Simulation summary

| Formula | Symmetry | System | Method | Result |
|---|---|---|---|---|
| Cs2ReCl6 | Fm-3m | gap: HSE06, wavelength: 589, thickness: 500 | r2SCAN+rVV10 with independent particles and HSE06's gap | α at λ = 589 nm 0.00 per μm; theoretical maximum solar cell efficiency for a film 500 nm thick 1.2 %; electronic contribution to the relative permittivity at the independent-particle level 3.38; reciprocal dispersive power 22.5 |
| TiV₂O₄ | Fd3̄m, no. 227 | gap: HSE06, wavelength: 589, thickness: 30 | r2SCAN+U with independent particles and HSE06's gap | α at λ = 589 nm 0.00 per μm; theoretical maximum solar cell efficiency for a film 30 nm thick 11.08 %; electronic contribution to the relative permittivity at the independent-particle level 6.14 |